Computed values

Compound & System & Theory & C$_Q$(⁸⁷Sr) [MHz] & Voronoi atomic spin population ρ [electrons] \\
\hline
monoclinic HfO$_2$ & strontium–zirconium complex (Sr$_\text{Hf}$–Zr$_\text{Hf}$), charge -1, spin 1/2, about C1 symmetry, nucleus: Sr with 7 O at 2.28 to 2.48 Å, part of the defect, 2.37 Å from the atom with the most spin & PBEsol on HSE06 geometries & 73.9 & 0.018 \\